OH-terminated amorphous SiO₂ (4.1 OH/nm²), reaction O-H* + O-Hf(C5H5)(NMe2)2* → (O)2Hf(C5H5)(NMe2)* + HNMe2 (later ligand exchange; following O-H* + HfCp(NMe2)3 → O-Hf(C5H5)(NMe2)2* + HNMe2; the grafted Hf is bonded to one O of the surface), 1.45 nm² cell; RPBE//r2SCAN+rVV10 (remark: r2SCAN+rVV10 missed its lab check on barriers; one patch of a glass that a learned potential made); activation barrier: 0.48 eV; reverse barrier (from the adsorbed products): 0.46 eV; overall barrier (largest rise from any state to a later one, desorption included): 0.48 eV